Computed values

## GaNbO4 (gallium niobate) [Pnc2]
r²SCAN+D3(BJ)-ATM results
remark: doubtful
hole effective mass (harmonic mean over directions): 2.118 mₑ

## Al2CO (aluminum monoxycarbide) [I-42d]
r2SCAN results
hole effective mass (harmonic mean over directions): 1.310 mₑ
relative energy vs. the P-4m2 polymorph: 1.27 meV/atom

## MgZn4SSe4 [I-4m2]
LDA results
hole effective mass (harmonic mean over directions): 0.276 mₑ

## ZnSiPSb [Cc]
r2SCAN results
hole effective mass (harmonic mean over directions): 0.198 mₑ
max. Γ phonon freq. (computed cell): 457.4 cm-1

## BaCa5Sr2Ta4O18 [P-6]
PBEsol results
remark: doubtful
hole effective mass (harmonic mean over directions): 3.484 mₑ

## Ga4SiGeS2 [I-4]
PBEsol results
remark: doubtful
hole effective mass (harmonic mean over directions): 0.285 mₑ

## barium calcium telluride BaCa3Te4 [P4/mmm]
PBEsol results
hole effective mass (harmonic mean over directions): 0.317 mₑ
G_VRH: 22.03 GPa
E_VRH: 55.24 GPa
second-order elastic constant C11: 64.47 GPa
second-order elastic constant C12: 34.89 GPa

## LiBaSrO6I [R3]
r2SCAN results
remark: doubtful
hole effective mass (harmonic mean over directions): 1.464 mₑ